r2SCAN+rVV10 predicts that CrS2 (space group R-3m) has a closest Cr–S contact distance of 2.36 Å.
r2SCAN gives SrLa2Sn2 (space group P4/mbm) an average volume per atom of 34.6 Å^3/atom.
r2SCAN+rVV10 gives RuPd2Te6 (space group Pnnm) an average volume per atom of 24.3 Å^3/atom.
r2SCAN+rVV10 predicts that ZrPaSe4 (space group C2/m) has a net magnetization of 0.066 T and a spin polarization at the Fermi level of 72 %.
r2SCAN predicts that Ba2Au3Ga (space group Pmm2) has a Ba 5d partial density of states at the Fermi level per eV per Ba atom of 0.56, an Au 5d partial density of states at the Fermi level per eV per Au atom of 0.065, a Ga 4s partial density of states at the Fermi level per eV per Ga atom of 0.058 and a Ga 4p partial density of states at the Fermi level per eV per Ga atom of 1.10.
r2SCAN predicts that Ba2Pd4In3Sb (space group P-4m2) has a real part of the dielectric constant at a wavelength of 633 nm of -13 and an imaginary permittivity ε″ at 633 nm of 12.
r2SCAN predicts that Pd7ScSr2P3 (space group I-4m2) has a 400–700 nm absorption cross section per volume of a sphere in water in the small-particle limit of 21 μm²/μm³ and a 700–1350 nm absorption cross section per volume of a sphere in water in the small-particle limit of 6.5 μm²/μm³.
r2SCAN predicts that MgRb3Cs3F8 (space group R-3m) has a 5p orbital population per Cs atom (occupied states) of 5.9, an occupied Cs 5p band centre relative to the VBM of -5.40 eV, a 4p orbital population per Rb atom (occupied states) of 6.0, an occupied Rb 4p band centre relative to the VBM of -7.65 eV, a 2p orbital population per F atom (occupied states) of 5.9 and an occupied F 2p band centre relative to the VBM of -0.66 eV.
r2SCAN+U shifted to the HSE06 gap predicts that U2NaRb2O7 (space group Cmcm) has a direct optical absorption onset E_onset at 1 μm⁻¹ of 4.33 eV, a computed offset of the absorption onset above the band gap of 1.57 eV, a direct optical absorption onset E_onset at 10 μm⁻¹ of 4.71 eV, a linear absorption coefficient (direct transitions, 589 nm) of 0.00 per μm and a limiting efficiency of a 0.5-micrometre-thick solar cell based on the direct absorption spectrum of 0.6 %.
r2SCAN predicts that Pt9Mg2Sb (space group P4/mmm) has an average Mg Bader charge of 1.66 e, an average Pt Bader charge of -0.49 e and an average Sb Bader charge of 1.06 e.
r2SCAN+rVV10 predicts that ThPbK2Te4 (space group P2/m) has a density-of-states mass of conduction electrons of 1.4 m_e, an effective DOS N_c (T = 300 K) of 4e+19 cm⁻³, a spacing of the two lowest CBs of 0.59 eV, a hole effective mass of 1.2 m_e, a valence band DOS mass of 1.5 m_e and a valence band effective density of states N_v at 300 K of 4.4e+19 cm⁻³.
r2SCAN gives PdCu9Au2 (space group P4/mmm) a D(E_F) with spin-orbit interaction of 0.22 per eV per atom.